Computed values

NaLi3BaB6O12 (space group R-3); DFT-r2SCAN; bulk over shear modulus 1.86; longitudinal sound speed 6.14 km/s; transverse sound speed 3.44 km/s; mean sound speed 3.83 km/s; Debye temperature 521 K; minimum lattice thermal conductivity 1.5 W/(m K)
copper magnesium nickel oxide (Cu3MgNi4O12) (space group Im-3); r²SCAN+U; highest NQR line (O) 2.74 MHz